Task: estimate the HSE06 result for Na₂ZrTeO₆ in No. 148.
Answer: Young's modulus in HSE06 201 GPa, shear modulus 79 GPa, bulk modulus 144 GPa, shear modulus of the softest plane and direction 58.5 GPa and minimum thermal conductivity 1.598 W/(m K)

Task: estimate the r2SCAN result for La₄Ni₃Zn(001) surface in No. 25 (spin-paired calculation).
Answer: surface energy 0.60 J/m2

Q: What does r2SCAN give for Sm₃Au₃Bi₄(411) surface in No. 220 (remark: may be polar)?
A: The surface energy is 0.87 J/m2.

Task: estimate the r2SCAN+U result for potassium chromium trifluoride in No. 140.
Answer: energy of formation -2.87 eV/atom

Q: What does r2SCAN give for PuSn₃ in No. 221?
A: The density is 9.77 g/cm³, the energy above competing phases is -22 meV/atom, the cohesive energy is 3.68 eV/atom and the states at Fermi level is 0.93 per eV per atom.
Experiment gives it a density of 9.96 g/cm³ (AuCu3 type, from X-ray cell).

Task: estimate the r2SCAN+U result for Sr₃Fe₃TaSi₂O₁₄ in No. 150.
Answer: density 4.79 g/cm³ and energy above competing phases 10 meV/atom

Q: What does r2SCAN+rVV10, harmonic give for Ba₈P₅H in No. 82 (element: H)?
A: The lowest optical phonon at Γ (negative if imaginary) by r2SCAN is 31 cm⁻¹, the highest phonon at Γ without the LO shift by r2SCAN is 392 cm⁻¹, the lowest phonon among the waves that double the cell (negative if imaginary) by r2SCAN is 32 cm⁻¹, the most imaginary phonon (negative, or 0 if there is none) by r2SCAN is 0 cm⁻¹, the top of the phonon spectrum by r2SCAN is 434 cm⁻¹ and the mean phonon frequency by r2SCAN is 134 cm⁻¹.

Q: What does r2SCAN+rVV10 give for Bi₄O₇ in No. 2?
A: The density is 9.32 g/cm³, the energy above competing phases is -9 meV/atom and the cohesive energy is 4.00 eV/atom.

Q: What does r2SCAN+rVV10 give for VRe₂O₉(010) surface in No. 36?
A: The surface energy is 0.27 J/m2.

Task: estimate the revTPSS result for alpha-dicobalt silicide (remark: the magnetic order is undecided).
Answer: net moment 0.25 μB/atom

Q: What does r2SCAN give for gamma-sodium borohydride(110) surface?
A: The surface energy is 0.20 J/m2.

Task: estimate the G0W0 with the Wannier-Mott model (from r2SCAN) result for RbInTe₂ in No. 140 (remark: estimated for the indirect exciton, with the direct one at 2.53 eV, and with the binding by the Wannier-Mott model).
Answer: calculated optical gap by G0W0 and the Bethe-Salpeter equation 2.25 eV